Simulation summary

Calculations on an O atom (bonded to 1 In, 1 Ga and 2 Zn; 3.77 Å from the defect) at an O vacancy holding one H (charge -1; as H on metal; the missing O was bonded to 2 In and 2 Ga; nearest metals Ga at 1.8 Å, Ga at 2.3 Å, In at 2.5 Å, Zn at 3.4 Å and In at 3.5 Å) in a-InGaZnO4 (cooling rate 270 K/ps) with r2SCAN (remark: not checked against measurements; a learned potential made the glass; the structure isn't a minimum in HSE06; it may ionize in a larger cell; metals trap two of the electrons, and in HSE06 such forms are almost never as stable as charge +1; includes a lasting rearrangement of the glass; without the cell's charged background, about 0.2 eV higher per unit of positive charge; with the core hole its sign may differ) yield an initial-state O 1s binding energy relative to the average for oxygen in the defect-free film of 0.31 eV and an initial-state contribution to the O 1s binding energy shift, referenced to the same atom with no defect present of -0.07 eV.